[DFT-PBE] NbFe [Cmmm] (remark: not the ground state): net spin moment = 0.79 Bohr magnetons per atom
[PW91] Co₆Cd₂CN [P4/mmm]: net spin moment = 0.58 Bohr magnetons per atom
[PBE+D3(BJ)] NiPS₃ [C2/m], -1% (001) biaxial strain: net spin moment = 0.00 Bohr magnetons per atom
[SCAN] Zr3CrN4 [Pm-3m], on the lattice of HfZr3N4: net spin moment = 0.42 Bohr magnetons per atom
[DFT-PBE] Sr₂RuNbO₆ [P4/mmm]: net spin moment = 0.07 Bohr magnetons per atom
[DFT-r2SCAN] Ba₂CoZnS₄ [P4/mmm] (remark: doubtful): net spin moment = 0.25 Bohr magnetons per atom
[DFT-PBE] IrCo₂Ga₃ [P4/mmm], pressure: 3 GPa: net spin moment = 0.10 Bohr magnetons per atom
[DFT-PBEsol] VHfS₂Se₂, 2D form: net spin moment = 0.18 Bohr magnetons per atom